First-principles data

A surface Co atom (bonded to 9 Co, and to N of the adsorbate; 0.2 Å above the adsorbate-free surface's top heavy atom) beside intact adsorbed NF3 on bare Co(0001) (coverage 1.19 per nm²) was studied in PBEsol ΔSCF on r2SCAN+rVV10 geometries (remark: its lab check passed, but had no case like this; at best metastable, as a reacted form is lower; about the mean of a spin-split line), where its Co 2p3/2 core-level shift with respect to the substrate line equals -0.10 eV.